Calculated properties

CuRh4 (I4/m), (110) slab, 8.4 Å film
functional: HISS
remark: doubtful: it includes the strain energy of another functional's geometry
surface energy per unit area: 2.6 J/m²

CaCu4Zn2 (I4/mmm), (101) surface, 11.7 Å film
functional: r2SCAN+D4
surface energy per unit area: 1.6 J/m²

Ni4PtFeMn4 (P4mm), (110) slab, 4.1 Å film
functional: DFT (PBEsol)
surface energy per unit area: 2.1 J/m²

CoHfSi (I4/mmm), (100) slab, 9.2 Å film
functional: DFT (PBEsol)
surface energy per unit area: 2.7 J/m²

InPt2Sr2 (C2/c), (010) slab, 8.9 Å film
functional: GAM
remark: doubtful: it includes the strain energy of another functional's geometry
surface energy per unit area: 0.8 J/m²

SnPtMg2 (P4/mmm), (110) slab, 6.6 Å film
functional: DFT (PBEsol)
surface energy per unit area: 1.0 J/m²

LiBaInCl6 (P312), (11-20) surface, 6.6 Å film
functional: DFT (PBEsol)
surface energy per unit area: 0.1 J/m²

InNb4C2Se (P-6m2), (11-20) slab, 4.8 Å film
functional: DFT (r2SCAN)
surface energy per unit area: 1.9 J/m²

TlHgCl (P4/nmm), (100) slab, 4.4 Å film
functional: DFT (r2SCAN)
surface energy per unit area: 0.2 J/m²

AgZr4Hf (P4/mmm), (110) slab, 6.6 Å film
functional: HISS
remark: doubtful: it includes the strain energy of another functional's geometry
surface energy per unit area: 1.7 J/m²

Al2GaAs3 (P3m1), (11-20) slab, 6.0 Å film
functional: PBEsol+D3
remark: doubtful: it includes the strain energy of another functional's geometry
surface energy per unit area: 1.0 J/m²

NbW2Mo (Immm), (010) surface, 4.5 Å film
functional: DFT (PBEsol)
surface energy per unit area: 3.2 J/m²

Tl2Pd (I4/mcm), (101) slab, 6.5 Å film
functional: DFT (PBEsol)
surface energy per unit area: 0.6 J/m²

HfNiGa (P-62m), (10-10) surface, 17.6 Å film
functional: PET-MAD-S 1.6 (machine-learned potential)
surface energy per unit area: 2.4 J/m²

La2RuAlO6 (R-3), (11-20) surface, 8.3 Å film
functional: r2SCAN+D3(BJ)-ATM
remark: doubtful: it includes the strain energy of another functional's geometry
surface energy per unit area: 1.5 J/m²

PtCo (P4/nmm), (001) slab, 21.7 Å film
functional: DFT (PBEsol)
surface energy per unit area: 2.0 J/m²

Pt2V3Nb3 (R32), (10-10) slab, 4.0 Å film
functional: vdW-DF
remark: doubtful: it includes the strain energy of another functional's geometry
surface energy per unit area: 2.5 J/m²

GaCo3Sc2 (P63/mmc), (10-10) slab, 4.3 Å film
functional: hybrid DFT (HSE06)
remark: doubtful: it includes the strain energy of another functional's geometry
surface energy per unit area: 1.6 J/m²

CsCl-type TlLa (Pm-3m), (110) slab, 13.9 Å film
functional: mBEEF
remark: doubtful: it includes the strain energy of another functional's geometry
surface energy per unit area: 0.7 J/m²

Nb2Ta4C5 (C2/m), (110) slab, 9.0 Å film
functional: hybrid DFT (HSE06)
remark: doubtful: it includes the strain energy of another functional's geometry
surface energy per unit area: 3.1 J/m²

BaIr2BAs (I4mm), (100) surface, 11.9 Å film
functional: DFT (r2SCAN)
surface energy per unit area: 1.2 J/m²

Cu3Ni2Mg (R-3m), (0001) slab, 12.5 Å film
functional: DFT (r2SCAN)
surface energy per unit area: 1.3 J/m²

TlFeBr4 (Pnna), (001) surface, 5.1 Å film
functional: SevenNet-0 (machine-learned potential)
remark: not the ground state
surface energy per unit area: 0.0 J/m²

platinum, (311) slab, 4.7 Å film
functional: DFT (r2SCAN)
surface energy per unit area: 1.9 J/m²
experiment: Pt (Fm-3m): mean surface energy = 2.28 J/m² (solid at melting point)

Zn4Rh5Si (P4/mmm), (101) slab, 11.6 Å film
functional: DFT (PBEsol)
surface energy per unit area: 2.3 J/m²

SnNb4Se8 (F-43m), (001) slab, 5.3 Å film
functional: DFT (r2SCAN)
surface energy per unit area: 0.3 J/m²

RuO3 (P6322), (11-20) surface, 11.8 Å film
functional: MACE-MPA-0 (machine-learned potential)
surface energy per unit area: 0.0 J/m²

Pt3RuY4 (P4/mmm), (110) slab, 9.7 Å film
functional: DFT (r2SCAN)
surface energy per unit area: 1.3 J/m²

B1 americium monophosphide, (001) slab, 14.0 Å film
functional: PBEsol+SOC
surface energy per unit area: 1.0 J/m²

Ba5As2 (C2/c), (001) slab, 8.6 Å film
functional: DFT (PBEsol)
surface energy per unit area: 0.5 J/m²

Zr3Fe2Rh (P4/mmm), (101) surface, 12.0 Å film
functional: SevenNet-l3i5 (machine-learned potential)
surface energy per unit area: 1.8 J/m²

Cs2PtF4Cl2 (I4/mmm), (100) surface, 7.0 Å film
functional: hybrid DFT (HSE06)
surface energy per unit area: 0.1 J/m²